r2SCAN meta-GGA run on alpha-Al2O3 in R-3c, C on O's site next to C on O's site (remark: C_O–C_O(+8) may not be converged; C_O–C_O(+6) may not be converged; the host may rearrange around C_O–C_O(+8); a level of C_O–C_O may be missing) finished: transition level above valence band (+8/+6) = -0.70 eV
r²SCAN with HSE06 band edges run on ferroelectric LiNbO3, Li-site vacancy finished: unpaired electrons (charge +2) = 1, unpaired electrons (charge +1) = 0.00, unpaired electrons (charge -1) = 0.00
r²SCAN with HSE06 band edges run on tetragonal YNbO4 in I41/a, Ho on Y's site, in the growth that favours it most (remark: further charges may be stable) finished: formation energy with Fermi level in mid gap = 0.14 eV
HSE06 hybrid DFT run on hexagonal La2O3 in P-3m1, Sn_i migration, q=+4 finished: migration barrier (within the (0 0 1) plane) = 1.35 eV
r²SCAN with HSE06 band edges run on Ba4Zr3O10 in I4/mmm, Ba vacancy, site 4e at 0 0 0.3 (remark: further charges may be stable) finished: zero phonon line (electron capture at charge -1) = 3.83 eV, relaxation energy (electron capture at charge -1) = 1.29 eV, mean phonon energy (electron capture at charge -1) = 47 meV, lower bound on the Huang Rhys factor (electron capture at charge -1) = 27.4, classical barrier to nonradiative capture (electron capture at charge -1) = 1.25 eV, emission peak if radiative (electron capture at charge -1) = 2.54 eV
HSE06 hybrid DFT run on MgPdF6 in R-3, (10-11) surface, ending in half a plane of Mg over F, from the bulk band edges finished: electron affinity = 7.26 eV
r2SCAN meta-GGA run on NbCrP (210) in Pnma, top layer P, then Nb finished: tensile surface stress averaged over directions = 1.1 N/m
r2SCAN meta-GGA run on Tm2Ni2Sn in P4/mbm, (100) surface, ending in Tm over Ni finished: tensile surface stress averaged over directions = 1.2 N/m
r²SCAN+rVV10 run on antiperovskite Sr3SnO (111) in Pm-3m, top layer half a layer of O, then Sr3Sn finished: tensile surface stress averaged over directions = -0.4 N/m
HSE06 hybrid DFT run on hexagonal perovskite BaNiO3 (10-10), top layer Ba, then O, from the bulk band edges finished: electron affinity = 1.97 eV
DD-RSH-CAM run on zincblende CdTe in F-43m, W substituting for Cd finished: zero phonon line (electron capture at charge +2) = 1.18 eV, relaxation energy (electron capture at charge +2) = 0.30 eV, mean phonon energy (electron capture at charge +2) = 15 meV, lower bound on the Huang Rhys factor (electron capture at charge +2) = 20.7, classical barrier to nonradiative capture (electron capture at charge +2) = 0.64 eV, emission peak if radiative (electron capture at charge +2) = 0.88 eV
r²SCAN+rVV10 run on Ba3MgO in Pm-3m, (111) surface, ending in Ba3Mg over O finished: work function = 2.82 eV
r²SCAN+rVV10 run on Ag2HgSnSeS3 (110) in Cm, top layer half a layer of Hg, then Se, from the bulk band edges finished: electron affinity = 5.31 eV
r2SCAN meta-GGA run on Ba6In5N in R-3c, neutral Ba-site vacancy, Ba-rich finished: formation energy = 1.62 eV
r2SCAN meta-GGA run on YCu2O4 in I41/a, (211) surface, ending in Cu over O and, on the other side, ending in O over YO2 finished: mean surface energy = 1.32 J/m², mean tensile surface stress averaged over directions = 2.8 N/m
r²SCAN with HSE06 band edges run on KCuZrSe3 in Cmcm, H interstitial defect, in the growth that favours it most finished: formation energy with Fermi level at valence band top (charge +1) = 1.22 eV, formation energy with Fermi level at valence band top (charge -1) = 2.52 eV
r²SCAN+rVV10 with HSE06 band edges run on 1T-SnSe2 in P-3m1, As on Se's site, in the growth that favours it most finished: formation energy with Fermi level at valence band top (charge +3) = -1.00 eV, formation energy with Fermi level at valence band top (charge +2) = 0.04 eV, formation energy with Fermi level at valence band top (charge +1) = 0.49 eV, formation energy with Fermi level at valence band top (charge 0) = 1.44 eV, formation energy with Fermi level at valence band top (charge -1) = 2.10 eV
r²SCAN with HSE06 band edges run on KMgP3O9 in P-6c2, F on O's site, site 12l at 0.07 0.41 0.12 finished: transition level above valence band (+1/-1) = 4.26 eV, transition level below conduction band (+1/-1) = 2.75 eV
r²SCAN+rVV10 with HSE06 band edges run on Cu2CdSnTe2S2 in Fmm2, Te-site vacancy, in the growth that favours it most (remark: further charges may be stable) finished: formation energy with Fermi level in mid gap = 0.66 eV
r²SCAN+rVV10 with HSE06 band edges run on BiCuO2 in P21/m, O-site vacancy, site 2e at 0.8 0.25 0.92, in the growth that favours it most (remark: further charges may be stable) finished: formation energy with Fermi level at valence band top (charge +2) = 0.03 eV, formation energy with Fermi level at valence band top (charge +1) = 0.89 eV, formation energy with Fermi level at valence band top (charge 0) = 1.68 eV
r2SCAN meta-GGA run on tetragonal LaVO4 finished: nearest neighbours (V–O) = 1.71 Å, nearest neighbours (La–O) = 2.47 Å
r2SCAN meta-GGA run on Mg3Hf2ZrN6 in C2/m, (10-1) surface, ending in Mg3Hf2ZrN6 over Mg3Hf2ZrN6, from the bulk band edges finished: ionization potential = 4.33 eV
HSE06 hybrid DFT run on Ca2ZrO4 in Pbam, (110) surface, ending in Ca over O, from the bulk band edges finished: electron affinity = -0.27 eV
r²SCAN with HSE06 band edges run on Sn2O(CN2) in Pccn, Si substituting for N finished: transition level above valence band (+3/+2) = 0.83 eV, transition level below conduction band (+3/+2) = 1.16 eV